First-principles data

bare Ru(0001), reaction Ru(EtCp)2 → C14H17Ru* + H* (by C-H scission; Ru(EtCp)2 = bis(ethylcyclopentadienyl)ruthenium) at a full inhibitor layer of N,N-dimethylaniline (bound by PhNMe2 → C8H10N* + ½ H2; 1.9 per nm²), less one molecule per cell,, 1.57 nm² cell, gas at 10 Pa
functional: transition-state theory on r²SCAN+rVV10
remark: not checked against measurements; assumes that the H is carried off; from a constrained structure, not a true saddle; with estimated vibrations
log10 of the net turnover frequency in s⁻¹ at 150 °C, neglecting competing reactions: 4.2
log10 of the net turnover frequency in s⁻¹ at 250 °C, neglecting competing reactions: 4.1
log10 of the net turnover frequency in s⁻¹ at 350 °C, neglecting competing reactions: 4.1

amorphous HfO2 with 6.7×10¹⁴ OH/cm², reaction O-H* + Hf(NMe2)4 → O-Hf(NMe2)3* + HNMe2 (Hf(NMe2)4 = tetrakis(dimethylamido)hafnium) at a full inhibitor layer of pivalic acid (bound by tBuCOOH + OH* → C5H9O2* + H2O; 3.3 per nm²), 1.19 nm² cell, gas at 10 Pa
functional: transition-state theory on rev-vdW-DF2//r²SCAN+rVV10
remark: not checked against measurements; a surface atom is drawn up, over an unknown barrier; an unconfirmed saddle; one patch of a glass that a learned potential made; with estimated vibrations
log10 of the net turnover frequency in s⁻¹ at 150 °C, neglecting competing reactions: -29.4
log10 of the net turnover frequency in s⁻¹ at 250 °C, neglecting competing reactions: -24.9
log10 of the net turnover frequency in s⁻¹ at 350 °C, neglecting competing reactions: -21.7

methylated amorphous SiO2 with 2.8 × 10¹⁴ Si-CH3/cm² and 1.4 × 10¹⁴ OH/cm² (SiOCH model), reaction O-H* + Ru(EtCp)2 → O-Ru(EtCp)* + EtCpH (Ru(EtCp)2 = bis(ethylcyclopentadienyl)ruthenium) at a full inhibitor layer of 1,3-diisopropylimidazol-2-ylidene (bound by IiPr + H* → C9H17N2*; 0.7 per nm²), 1.45 nm² cell, gas at 10 Pa
functional: transition-state theory on ωB97M-V//r²SCAN+rVV10
remark: not checked against measurements; one patch of a glass that a learned potential made; the slab may have a lower form; with estimated vibrations
log10 of the net turnover frequency in s⁻¹ at 150 °C, neglecting competing reactions: -28.1
log10 of the net turnover frequency in s⁻¹ at 250 °C, neglecting competing reactions: -22.6
log10 of the net turnover frequency in s⁻¹ at 350 °C, neglecting competing reactions: -19.1

bare TiN(100), reaction [C2H5O]* + HfCl4 → Cl* + [C2H5O]HfCl3 at a full inhibitor layer of ethanol (bound by EtOH → C2H5O* + ½ H2; 6.7 per nm²), less one molecule per cell,, 1.78 nm² cell, gas at 10 Pa
functional: transition-state theory on r²SCAN+rVV10
remark: not checked against measurements; from a constrained structure, not a true saddle; in the adsorbed product the ligand only bridges to the surface; the constraint may raise the top; the products lie above the transition state; with estimated vibrations
log10 of the net turnover frequency in s⁻¹ at 150 °C, neglecting competing reactions: 2.9
log10 of the net turnover frequency in s⁻¹ at 250 °C, neglecting competing reactions: 2.4
log10 of the net turnover frequency in s⁻¹ at 350 °C, neglecting competing reactions: 2.0

bare (111) face of copper, reaction HBpin → B(pin)* + H* (HBpin = pinacolborane), 0.88 nm² cell, gas at 10 Pa
functional: transition-state theory on optB88-vdW//r²SCAN+rVV10
remark: r2SCAN+rVV10 missed its lab check on sticking probabilities; assumes that the H is carried off
log10 of the net turnover frequency in s⁻¹ at 150 °C, neglecting competing reactions: 0.8
log10 of the net turnover frequency in s⁻¹ at 250 °C, neglecting competing reactions: 0.7
log10 of the net turnover frequency in s⁻¹ at 350 °C, neglecting competing reactions: 0.7
log10 of the net turnover frequency in s⁻¹ at 450 °C, neglecting competing reactions: 0.8

bare (001) face of TiSi2 in the C54 structure (Strukturbericht notation), reaction HfCl4 → HfCl3* + Cl* at a full inhibitor layer of pyridine (bound by pyridine → C5H4N* + H*; 3.8 per nm²), less one molecule per cell,, 1.57 nm² cell, gas at 10 Pa
functional: transition-state theory on r²SCAN+rVV10
remark: not checked against measurements; a higher saddle may lie on the way; the product can fall back, so it assumes a further step that takes 1 s; the slab has a lower form; with estimated vibrations
log10 of the net turnover frequency in s⁻¹ at 150 °C, neglecting competing reactions: -9.7
log10 of the net turnover frequency in s⁻¹ at 250 °C, neglecting competing reactions: -10.5
log10 of the net turnover frequency in s⁻¹ at 350 °C, neglecting competing reactions: -11.0

Cu2O(100) with 5.6 bridging OH per nm² (a model of copper's native oxide), reaction Hf(NO3)4 → Hf(NO3)3* + NO3*, 1.43 nm² cell, gas at 10 Pa
functional: transition-state theory on optB88-vdW//r²SCAN+rVV10
remark: r2SCAN+rVV10 missed its lab check on sticking probabilities; the product can fall back, so it assumes a further step that takes 1 s; with estimated vibrations
log10 of the net turnover frequency in s⁻¹ at 150 °C, neglecting competing reactions: -2.5
log10 of the net turnover frequency in s⁻¹ at 250 °C, neglecting competing reactions: -1.8
log10 of the net turnover frequency in s⁻¹ at 350 °C, neglecting competing reactions: -3.8
log10 of the net turnover frequency in s⁻¹ at 450 °C, neglecting competing reactions: -5.4

bare (110) face of tungsten, reaction SiH(NMe2)3 → Si(NMe2)3* + H* (SiH(NMe2)3 = tris(dimethylamino)silane) at a full inhibitor layer of (dimethylamino)trimethylsilane (bound by SiMe3(NMe2) → SiC5H14N* + ½ H2; 2.0 per nm²), less one molecule per cell,, 1.48 nm² cell, gas at 10 Pa
functional: transition-state theory on r²SCAN+rVV10
remark: not checked against measurements; from a constrained structure, not a true saddle; with estimated vibrations
log10 of the net turnover frequency in s⁻¹ at 150 °C, neglecting competing reactions: 4.3
log10 of the net turnover frequency in s⁻¹ at 250 °C, neglecting competing reactions: 4.3
log10 of the net turnover frequency in s⁻¹ at 350 °C, neglecting competing reactions: 4.2

Mo native oxide, modeled as a-MoO3 with 4.1 OH/nm², reaction [C2H3O2]* + Hf(NMe2)4 → NMe2* + [C2H3O2]Hf(NMe2)3* (Hf(NMe2)4 = tetrakis(dimethylamido)hafnium) at a full inhibitor layer of acetic acid (bound by AcOH + OH* → C2H3O2* + H2O; 4.1 per nm²), less one molecule per cell,, 1.46 nm² cell, gas at 10 Pa
functional: transition-state theory on r²SCAN+rVV10
remark: not checked against measurements; a structure isn't fully relaxed; from a constrained structure, not a true saddle; its electronic state is in doubt; one patch of a glass that a learned potential made; the product can fall back, so it assumes a further step that takes 1 s; the reference layer relaxed to a lower form; with estimated vibrations
log10 of the net turnover frequency in s⁻¹ at 150 °C, neglecting competing reactions: 0.3
log10 of the net turnover frequency in s⁻¹ at 250 °C, neglecting competing reactions: 0.0
log10 of the net turnover frequency in s⁻¹ at 350 °C, neglecting competing reactions: -2.3

amorphous Si3N4 with 4.3 NH2 and 4.3 NH per nm², reaction [C5H7O2]* + Mo(PhEt)2 → [C5H7O2]Mo(PhEt)* + PhEt (Mo(PhEt)2 = bis(ethylbenzene)molybdenum) at a full inhibitor layer of acetylacetone (enol) (bound by Hacac + NH2* → C5H7O2* + NH3; 3.4 per nm²), 1.16 nm² cell, gas at 10 Pa
functional: transition-state theory on HSE06-D3(BJ)//r²SCAN+rVV10
remark: not checked against measurements; from a constrained structure, not a true saddle; its edge-sharing tetrahedra may be unusually reactive; one patch of a glass that a learned potential made; the products lie above the transition state; the slab has a lower form; with estimated vibrations
log10 of the net turnover frequency in s⁻¹ at 150 °C, neglecting competing reactions: -19.3
log10 of the net turnover frequency in s⁻¹ at 250 °C, neglecting competing reactions: -16.2
log10 of the net turnover frequency in s⁻¹ at 350 °C, neglecting competing reactions: -14.0

bare (110) face of molybdenum, reaction [C2H5S]* + Mo(CO)6 → [C2H5S]Mo(CO)5* + CO at a full inhibitor layer of ethanethiol (bound by EtSH → C2H5S* + ½ H2; 5.9 per nm²), less one molecule per cell,, 1.54 nm² cell, gas at 10 Pa
functional: transition-state theory on rev-vdW-DF2//r²SCAN+rVV10
remark: not checked against measurements; from a constrained structure, not a true saddle; the separated products may be too high; with estimated vibrations
log10 of the net turnover frequency in s⁻¹ at 150 °C, neglecting competing reactions: -14.4
log10 of the net turnover frequency in s⁻¹ at 250 °C, neglecting competing reactions: -12.1
log10 of the net turnover frequency in s⁻¹ at 350 °C, neglecting competing reactions: -10.4

hydroxylated m-ZrO2(-111), bridging OH coverage 4.5 nm⁻², reaction Mo(C6H6)2 → Mo(C6H6)* + C6H6, 1.33 nm² cell, gas at 10 Pa
functional: transition-state theory on optB88-vdW//r²SCAN+rVV10
remark: r2SCAN+rVV10 missed its lab check on sticking probabilities; a lower path may exist; a structure isn't fully relaxed; from a constrained structure, not a true saddle; with estimated vibrations
log10 of the net turnover frequency in s⁻¹ at 150 °C, neglecting competing reactions: -15.8
log10 of the net turnover frequency in s⁻¹ at 250 °C, neglecting competing reactions: -12.9
log10 of the net turnover frequency in s⁻¹ at 350 °C, neglecting competing reactions: -10.8
log10 of the net turnover frequency in s⁻¹ at 450 °C, neglecting competing reactions: -9.3

a-WO3 with 4.1 OH/nm² (W native oxide model), reaction Ru(EtCp)2 → Ru(EtCp)* + EtCp* (Ru(EtCp)2 = bis(ethylcyclopentadienyl)ruthenium), 1.46 nm² cell, gas at 10 Pa
functional: transition-state theory on optB88-vdW//r²SCAN+rVV10
remark: r2SCAN+rVV10 missed its lab check on sticking probabilities; a higher saddle may lie on the way; one patch of a glass that a learned potential made; the product can fall back, so it assumes a further step that takes 1 s; the saddle covers only part of the step; with estimated vibrations
log10 of the net turnover frequency in s⁻¹ at 150 °C, neglecting competing reactions: -20.4
log10 of the net turnover frequency in s⁻¹ at 250 °C, neglecting competing reactions: -18.5
log10 of the net turnover frequency in s⁻¹ at 350 °C, neglecting competing reactions: -17.8
log10 of the net turnover frequency in s⁻¹ at 450 °C, neglecting competing reactions: -17.3

bare (0001) face of cobalt, reaction Ru(EtCp)2 → C14H17Ru* + H* (by C-H scission; Ru(EtCp)2 = bis(ethylcyclopentadienyl)ruthenium) at a full inhibitor layer of (dimethylamino)trimethylsilane (bound by SiMe3(NMe2) → SiC5H14N* + ½ H2; 2.0 per nm²), 1.47 nm² cell, gas at 10 Pa
functional: transition-state theory on r²SCAN+rVV10
remark: not checked against measurements; assumes that the H is carried off; the inhibitors move aside, over an unknown barrier; with estimated vibrations
log10 of the net turnover frequency in s⁻¹ at 150 °C, neglecting competing reactions: -4.3
log10 of the net turnover frequency in s⁻¹ at 250 °C, neglecting competing reactions: -3.7
log10 of the net turnover frequency in s⁻¹ at 350 °C, neglecting competing reactions: -3.3

bare (111) face of platinum, reaction Ru(tmm)(CO)3 → Ru(tmm)(CO)2* + CO* (Ru(tmm)(CO)3 = tricarbonyl(trimethylenemethane)ruthenium) at a full inhibitor layer of aniline (bound by aniline → aniline*; 1.8 per nm²), less one molecule per cell,, 1.67 nm² cell, gas at 10 Pa
functional: transition-state theory on r²SCAN+rVV10
remark: not checked against measurements; the product can fall back, so it assumes a further step that takes 1 s; with estimated vibrations
log10 of the net turnover frequency in s⁻¹ at 150 °C, neglecting competing reactions: 3.1
log10 of the net turnover frequency in s⁻¹ at 250 °C, neglecting competing reactions: 2.8
log10 of the net turnover frequency in s⁻¹ at 350 °C, neglecting competing reactions: 2.6

amorphous Al2O3 with 7.2 OH per nm², reaction [C4H9O3P]H* + Mo(NtBu)2(NMe2)2 → [C4H9O3P]Mo(NtBu)2(NMe2)* + HNMe2 (Mo(NtBu)2(NMe2)2 = bis(tert-butylimido)bis(dimethylamido)molybdenum) at a full inhibitor layer of butylphosphonic acid (bound by BuPO3H2 + OH* → PC4H10O3* + H2O; 5.4 per nm²), less one molecule per cell,, 1.11 nm² cell, gas at 10 Pa
functional: transition-state theory on HSE06-D3(BJ)//r²SCAN+rVV10
remark: not checked against measurements; a chelated product may be lower; an upper limit; crowded by its periodic images; one patch of a glass that a learned potential made; the reference layer relaxed to a lower form; the slab has a lower form; with estimated vibrations
log10 of the net turnover frequency in s⁻¹ at 150 °C, neglecting competing reactions: 4.2
log10 of the net turnover frequency in s⁻¹ at 250 °C, neglecting competing reactions: 4.1
log10 of the net turnover frequency in s⁻¹ at 350 °C, neglecting competing reactions: 4.1